First-principles data

the reaction Si3H8* → SiH3SiH2* + SiH3* on Si-terminated CoSi2(111) precovered with 1.8 PF3 per nm² (1.12 nm² cell) was studied in harmonic transition-state theory on r²SCAN+rVV10//rev-vdW-DF2 (remark: the same calculation in rev-vdW-DF2 missed its lab check on clean surfaces' barriers; an adsorbed state may be short-lived), where its log10 of the reverse rate constant in s⁻¹ at 300 °C, per site at unit coverages equals -9.6.

interstitial hydrogen close to the interface of o-HfO2(100) with amorphous Al2O3 (6.3 Å into orthorhombic HfO2 from interface 2, bonded to 1 O in charge state +1 and to 2 Hf in charge state -1) was studied in HISS (remark: one site in one model; shallow levels aren't counted; its depth differs with its charge), where its most stable charge state for E_F at the valence band maximum of orthorhombic HfO2 equals 1 e and its lowest-formation-energy charge state at the CBM of orthorhombic HfO2 equals -1 e.

Nb on W's site beside P on Se's site in free-standing monolayer 2H-WSe2 was studied in HSE06 (remark: depends on the cell's size; not checked against measurements), where its binding energy E_b (positive means attraction) for neutral pair from neutral constituents equals -0.05 eV.

Within r²SCAN+rVV10, the reaction Si-C + CH3OH → Si-OCH3 + H-C of one molecule with one Si-C bond in a-SiBCN containing 8 at.% H (Si28B24N54C8H10 cell) (for one representative 1.9 Å Si–C bond, attacked Si coordinated by 2 N and 2 C, leaving C by 2 B and 2 Si, at 95°, 115° and 130° to the breaking bond) (remark: the glass is a bond-switching model; this glass's gap and easiest reactions may be those of defects) is found to have a computed gamma-point energy gap of the simulation cell before exposure to the molecule of 2.74 eV and a computed E_g(Γ) of the cell in the reactant complex of 2.81 eV.

Within r²SCAN+rVV10, Be/Sn co-doped zinc-blende AlN (12.5% Be and 12.5% Sn, as fractions of cation sites) (fully relaxed Al36Be6Sn6N48 supercell, one special quasi-random structure) is found to have an ECN of Al of 4.0, an average bond distance of Al to its bonded neighbors of 1.891 Å, an ECN of Sn of 4.0, an average bond distance of Sn to its bonded neighbors of 2.042 Å, an ECN of Be of 3.9 and an average bond distance of Be to its bonded neighbors of 1.825 Å.

Within transition-state theory with Eckart tunneling on r²SCAN-D4//ωB97X-D3(BJ), the isolated-molecule (gas-phase) reaction Ti(CH3CH(CH3)O)4 + HCOOH → Ti(CH3CH(CH3)O)3(HCOO) + CH3CH(CH3)OH (remark: the same calculation in ωB97M-V missed its lab check on rates; overstated, as the saddle lies below the reactants) is found to have a log10 k at 100 °C (high-pressure limit, k in cm³ molecule⁻¹ s⁻¹) of -9.5, a log10 k at 200 °C (high-pressure limit, k in cm³ molecule⁻¹ s⁻¹) of -9.4, a log10 k at 300 °C (high-pressure limit, k in cm³ molecule⁻¹ s⁻¹) of -9.5 and a log10 k at 400 °C (high-pressure limit, k in cm³ molecule⁻¹ s⁻¹) of -9.9.

An F atom (in a molecule with no bond to the surface; bonded to Br; accepting 2 H bonds from O; one of 2 alike) of intact adsorbed BrF3 on OH-terminated α-cristobalite SiO2(101) bearing 4.9 single Si–OH groups per square nanometer (areal coverage of 0.61 per square nanometer) was studied in r²SCAN ΔSCF on r²SCAN+rVV10 geometries (remark: its lab check passed, but had no case like this), where its F 1s core-level binding energy (CLBE, from the surface's pre-adsorption vacuum level, aligned to one measured peak) equals 690.73 eV.

a free-standing (-111) film of 6 cation layers cut from monoclinic (P21/c) HfO2 (with 2 H2O taken up on each face, doped with 1 Ti for Hf per 44 Å² cell, dopants in the outermost cation layer) was studied in PBEsol on r²SCAN+rVV10 geometries (remark: not checked against measurements; sensitive to the arrangement of H), where its change in vacuum-level offset upon doping (face nearer the dopants minus far face) equals 0.14 eV.

Within r2SCAN, tin-doped Hf0.5Zr0.5O2 in the polar Pca2_1 phase, Sn on 6.25% of cation sites (-2% biaxially strained (001) film, disorder represented by a single Hf15Zr15Sn2O64 SQS, concerted polarization flip, polar and spacer layers exchanging roles) (remark: the same calculation in r2SCAN+rVV10 missed its lab check; real films switch at far lower fields) is found to have an intrinsic coercive field from the maximum slope of the switching path, forward of 15.5 MV/cm and an E_c (intrinsic, max. path slope, backward) of 15.4 MV/cm.

Pt(Al) in alpha-aluminum oxide (charge -2, spin 1/2, about C1 symmetry, nucleus: Pt with 3 O at 2.01 to 2.12 Å, part of the defect and with the most spin) was studied in HSE06 (remark: transition-metal guests' couplings missed their lab check; this charge is never the stable one; much of the isotropic part may be the PAW potential's error; the orbital term is left out, and may be large), where its isotropic hfcc for ¹⁹⁵Pt equals 286 MHz.

Within r2SCAN, cubic platinum dialuminide (space group Fm-3m) (CaF2-type, [111] compression, all other stresses relaxed to zero) is found to have a transverse strain along [1-10] at 0.8% compressive strain of 0.3 %, a transverse strain along [1-10] at 2% compressive strain of 0.7 %, a transverse strain along [1-10] at 4% compressive strain of 1.4 % and a transverse strain along [1-10] at 6% compressive strain of 2.1 %.

A C atom (bonded to O and 2 C) of intact adsorbed acetone on fluorinated m-HfO2(-111) at a coverage of 18.3 F atoms nm⁻² (areal coverage of 0.76 per square nanometer) was studied in PBEsol ΔSCF on r²SCAN+rVV10 geometries (remark: its lab check passed, but had no case like this; the surface is metastable, as it has a lower form; a bond of the surface opens; less sure, as electrons probably drifted into a level that the hole pulls down), where its C 1s core-level binding energy (CLBE, from the surface's pre-adsorption vacuum level, aligned to one measured peak) equals 294.89 eV.

Within r²SCAN+rVV10//rev-vdW-DF2, the surface reaction H2O_ads → OH_ads + H_ads on HfN(100), Hf/N termination (remark: not checked against measurements) is found to have a surface reaction energy ΔE, each adsorbate in its own cell of -1.65 eV.

SiBr3CH3* → SiBr3* + CH3* on the Si-terminated HfSi(210) surface (b < c < a) was studied in harmonic transition-state theory on r²SCAN+rVV10//rev-vdW-DF2 (remark: the same calculation in rev-vdW-DF2 missed its lab check on barriers; the path may rise further; only an estimate, as no saddle converged; further bonds break past the saddle), where its log10 of the forward rate constant in s⁻¹ at 200 °C equals 11.0, its log10 of the forward rate constant in s⁻¹ at 300 °C equals 11.2, its log10 of the forward rate constant in s⁻¹ at 400 °C equals 11.3, its log10 of the reverse rate constant in s⁻¹ at 300 °C, per site at unit coverages equals 4.3 and its log₁₀ of the surface reaction probability per collision from the gas phase at 300 °C equals 0.0.

gaseous TaHCp2Cl2 was studied in ωB97X-D3(BJ), where its magnitude of the dipole moment equals 7.35 D.

The band of the Mo-O stretch of O bonded to C and three Mo (the higher in wavenumber of 2 such; one mode per cell) at the reacting site before the step OMe* → O* + CH3* (earlier: OMe is adsorbed alone) on clean Mo(110) (slab model with a cell area of 1.1 nm²) was studied in rev-vdW-DF2 (remark: such values missed their lab check in r2SCAN+rVV10), where its ω_harm equals 380 cm^-1.

Within r2SCAN, an O atom (bonded to 3 In; 2.66 Å from the defect) at an O vacancy (charge +2; the missing O was bonded to 4 In and 1 Zn; nearest metals Zn at 2.3 Å, In at 2.4 Å, In at 2.4 Å, In at 2.5 Å and In at 2.8 Å) in amorphous ternary oxide containing indium and zinc in a mole ratio of 2 to 1 (remark: such values missed their lab check; a learned potential made the glass; includes a lasting rearrangement of the glass) is found to have a ¹⁷O NMR quadrupolar coupling parameter C_Q of 6.00 MHz and an EFG tensor asymmetry of 0.10.

Within optB88-vdW on rev-vdW-DF2 geometries, an ordered monolayer of the phosphonic acid C8H19O3P (R-PO(OH)2 → RPO3H* + ½ H2, R = octyl) on clean (110) facet of NiAl (2-molecule cell, 3.46 molecules/nm²) (remark: not checked against measurements; noisy by about 0.05 eV) is found to have a work function of the surface without the monolayer of 4.90 eV.

the gas-phase dissociative electron attachment e⁻ + V(NtBu)F3 → V(NtBu)F2⁻ + F was studied in PBE0-D3(BJ)//ωB97X-D3(BJ) (remark: not checked against measurements), where its minimum energy thermochemically required for the reaction at 0 K equals 3.19 eV.

Au(Al) in aluminum nitride (charge +2, spin 1, about C3v symmetry, nucleus: Al with 4 N at 1.86 to 1.92 Å, 1.92 Å from the atom with the most spin, mean of 3 alike) was studied in DD-PBE0 on HSE06 geometries (remark: the sign means little, as η is near 1), where its aluminum-27 nuclear quadrupole coupling eQV_zz/h equals 7.24 MHz.

Within HSE06+rVV10 on r²SCAN+rVV10 geometries, one In atom on free-standing single-layer 1H-MoS2 with 2 S vacancies at nearest separation across the two faces, at +2% (tensile) biaxial strain (adsorption configuration, supercell of 79 atoms excluding the adatom) is found to have an E_HOMO vs. vacuum level on the side with the atom of -5.77 eV and an ε_LUMO relative to E_vac on the atom's side of -4.60 eV.

Within r2SCAN, Co(Ti) in tetragonal STO (space group I4/mcm) (total spin moment of 4 μB in the -1 charge state and 3 μB in the -2 charge state) (remark: the spin is unsure; a lower electronic state was found; depends on the cell's size; may include a distortion of the host itself; such values missed their lab check) is found to have a full width at half maximum of the emission band at 0 K for hole capture at charge -2 of 0.45 eV.

a single gold adatom on iridium (111) subjected to 1.5% in-plane biaxial compression was studied in PBEsol (remark: the same calculation in r2SCAN+rVV10 missed its lab check on metal adatoms), where its adatom adsorption energy E_ads (gas-phase atom as zero, negative if bound) equals -3.299 eV.

Within r2SCAN, the 12 O atoms (those within 4 Å of the defect) at interstitial H (charge -1; as H on metal; nearest metals In at 1.9 Å, In at 2.0 Å, In at 2.8 Å, In at 3.3 Å and In at 3.6 Å) in In2O3 with an amorphous structure (remark: not checked against measurements; a learned potential made the glass; usually not the lowest form at this charge; without the cell's charged background, about 0.2 eV higher per unit of positive charge) is found to have a mean O 1s binding energy shift in the initial-state approximation, relative to the same atoms without the defect of -0.15 eV.

CaTiO3 in the perovskite structure with 1 Na and 1 Nb substituting for Ca and Ti, respectively, per 8 f.u. (stress-free P1 structure, one SQS configuration, axes of the pseudocubic cell with a ≤ b ≤ c) was studied in r²SCAN+rVV10 (remark: not checked against measurements; the perovskite cell's tilts and polarity may come from its cation order; includes local shifts around the defects), where its mean Ti polar displacement ⟨u_a⟩ equals 0.017 Å, its average polar shift of Ti in the b direction equals 0.012 Å and its mean Ti polar displacement along the c axis equals 0.073 Å.

An O atom (neighbours Zn at 1.95 Å (which has 4 O), Ga at 1.95 Å (5 O), Ga at 2.02 Å (5 O), Zn at 2.03 Å (4 O)) in amorphous In-Ga-Zn-O (In:Ga:Zn = 1:2:1) (defect-free quenched configuration #8, spectral broadening 1 eV, measured ZnO peak used as the energy calibration standard) was studied in r²SCAN with half a core hole (remark: such values missed their lab check; a learned potential made the glass), where its O K-edge absorption threshold (taken at a cross-section of 0.25 Mb) equals 532.99 eV, its centre of gravity of the oxygen K-edge X-ray absorption spectrum over 528–548 eV equals 539.15 eV, its energy position of peak 1 of 2 in the O K-edge X-ray absorption near-edge structure equals 536.7 eV and its hν at the 2nd of 2 O K-edge absorption maxima equals 540.5 eV.

Within DD-PBE0 on HSE06 geometries, the (Ta(Zr) + Ga(Zr)) complex in monoclinic zirconium dioxide (space group P21/c) (spin-1/2 center with charge -1 and roughly C1 symmetry) is found to have a net unpaired spin on all gallium atoms combined of 0.00 electrons, a net unpaired spin on all oxygen atoms combined of 0.25 electrons, a net unpaired spin on all tantalum atoms combined of 0.59 electrons and a net unpaired spin on all zirconium atoms combined of 0.15 electrons.

Within RPBE, C diffusion along the coincidence interface of Ru(0001) with N-terminated TiN(111) (matched at 16:13 surface cells, rotated by 13.9°, TiN strained by 0.3% and 0.3%) (remark: the same calculation in r2SCAN missed its lab check; an idealized interface) is found to have a C interstitial migration barrier along [2-1-10] of 1.24 eV and a C interstitial migration barrier along [01-10] of 1.24 eV.

Within rev-vdW-DF2//r²SCAN+rVV10, the reaction O-H* + ZrCp(NMe2)3 → O-Zr(C5H5)(NMe2)2* + HNMe2 (first ligand exchange) on hydroxylated β-Ga2O3(010), with 5.8 terminal OH and 5.8 bridging OH per nm² (1.37 nm² cell) (remark: r2SCAN+rVV10 missed its lab check on barriers; a barrierless path may exist; a lower path may exist; the path ends above the lowest product, and the step's own rise may be far lower) is found to have an overall barrier height, largest energy difference between any state and a later, higher one, counting desorption of 0.26 eV.

Within r²SCAN+rVV10//rev-vdW-DF2, the reaction Rh(acac)(cod)* + O* → Rh(cyclo[CCH2CH2CHCHCH2CH2CH])(acac)* + OH* on Rh(100) (acac: acetylacetonate, cod: 1,5-cyclooctadiene) (remark: this method puts whole depositions too far uphill) is found to have a surface reaction energy ΔE, each adsorbate in its own cell of -0.75 eV.

a free-standing (100) film of 6 cation layers cut from polar orthorhombic (Pca21) Hf0.5Zr0.5O2 (polar axis c, Hf and Zr in alternate planes, 1×2 cell, bare, doped with 1 Ba for Hf and 1 O vacancy per 51 Å² cell, dopants in the outermost cation layer at the face with the lower vacuum level before doping) was studied in PBEsol on r²SCAN+rVV10 geometries (remark: the same calculation in r2SCAN+rVV10 missed its lab check), where its segregation energy of barium relative to its mid-film position, negative means favorable equals -2.573 eV per Ba.

CH2CHCH2 on the CH3-modified NiSi2(111) slab (silicon termination, initial CH3 surface density 5.2 per nm²) (periodic surface cell of 1.15 square nanometres) was studied in r²SCAN+rVV10//rev-vdW-DF2 (remark: the same calculation in rev-vdW-DF2 missed its lab check on clean surfaces), where its ΔE_f [CH4(g)/H2(g) reference] equals 2.90 eV and its ΔE_ads relative to the clean surface (positive = weaker adsorption) equals 0.48 eV.